Simulation summary

PET-OMat-S (machine-learned potential) predicts that tetragonal Al3P2As in No. 119 (+1.5% (001) biaxial strain) has a lowest Γ-point phonon frequency excluding acoustic modes (imaginary reported as negative) of 105.9 cm-1, a directionally averaged lattice thermal conductivity κL at 300 K of 43.73 W m⁻¹ K⁻¹, an in-plane (⊥ c) lattice thermal conductivity at 300 K of 50.77 W m⁻¹ K⁻¹ and a Tr(κL)/3 at 300 K with zero isotopic mass variance of 43.73 W m⁻¹ K⁻¹.
PET-OMAD-S (machine-learned potential) predicts that rhombohedral AuIn2Ag2Sb in No. 166 (remark: without LO-TO splitting) has a highest Γ-point phonon frequency of 144 cm-1.
DFT-LDA predicts that trigonal CsYCdBr6 in No. 149 has a bulk modulus of 11 GPa.
AM05 predicts that hexagonal barium disilicide in No. 194 (in the unit cell of SrSi2) has a density of states within about 0.4 eV of the Fermi energy of 0.339 states/eV per atom.